LAK on r²SCAN geometries run on amorphous InGaZnO4, In atom (neighbours O at 2.12, 2.13, 2.16, 2.35 and 2.48 Å; H at 1.88 Å; nearest metal Ga at 3.08 Å; 1.88 Å from the defect) at interstitial H (charge -1; as H on metal; nearest metals In at 1.9 Å, Ga at 2.0 Å, Zn at 2.6 Å, Ga at 3.1 Å and Zn at 3.4 Å) (remark: such values missed their lab check, which had only other elements; a learned potential made the glass; usually not the lowest form at this charge) finished: quadrupole coupling C_Q of ¹¹⁵In = -119 MHz, field-gradient asymmetry η = 0.48